r2SCAN gives CoNiCuAl2 in P3m1 (at 9 GPa) a change in volume of -5.192 %.
PBEsol gives gamma-MnS in P63mc (at 1.5 GPa) (remark: not the ground state) a change in volume of -3.036 %.
r2SCAN gives Pd2AuTl in P4_2/mmc (at 2 GPa) a change in volume of -1.405 %.
r2SCAN gives Sc2In3Ga2N7 in I4mm (at 6 GPa) a change in volume of -2.768 %.
HSE06 gives InGa3Al4N8 in P3m1 (at 6 GPa) a change in volume of -2.648 %.
HSE06 predicts that MgTl2CdF6 in P4/mmm (at 12 GPa) has a change in volume of -12.11 %.
r2SCAN predicts that PX-phase PbTiO3 (at 20 GPa) has a change in volume of -17.43 %.
HSE06+D3 predicts that GeCl3 in R-3 (at 2 GPa) has a change in volume of -18.13 %.
r2SCAN predicts that Sc3GeN2 in P6_3/mmc (at 3 GPa) has a change in volume of -1.921 %.
r²SCAN+rVV10 gives WTa3Te8 in P-6m2 (at 2 GPa) a change in volume of -4.997 %.
PBEsol gives FeCoSi in Pnma (at 10 GPa) (remark: doubtful: the cells may be in different spin or electronic states, so their differences needn't come from the stated change) a change in volume of -4.883 %.
r2SCAN predicts that SnGe12Si in R3m (at 2 GPa) has a change in volume of -2.524 %.
HSE06 gives CsKInBi in R3m (at 1.5 GPa) a change in volume of -11.06 %.
r²SCAN+rVV10 gives C6H18Cr2N12 in R-3 (at 1 GPa) a change in volume of -4.781 %.
r²SCAN+D3(BJ) predicts that C6H8N2O2 in P21/c (at 8 GPa) has a change in volume of -20.86 %.
r2SCAN gives Ag2CuIn in P3m1 (at 4 GPa) a change in volume of -3.901 %.
PBEsol gives Mn2PtPdNi2 in P4/mmm (at 4 GPa) a change in volume of -2.103 %.
r2SCAN predicts that MgSnBi2 in I-42d (at 3 GPa) has a change in volume of -7.143 %.
r2SCAN gives Rb4PtAs2 in R-3m (at 3 GPa) a change in volume of -12.96 %.
r2SCAN predicts that Cd2WNbN4 in P-6m2 (at 10 GPa) has a change in volume of -3.925 %.
PBEsol gives RuIrCo in P3m1 (at 4 GPa) a change in volume of -1.255 %.
r2SCAN predicts that Sc4In3N7 in I4/mmm (at 6 GPa) has a change in volume of -2.780 %.
HSE06 gives AgInS2 in R-3m (at 8 GPa) a change in volume of -8.531 %.
r2SCAN gives AgIn8 in I4/mmm (at 4 GPa) a change in volume of -6.757 %.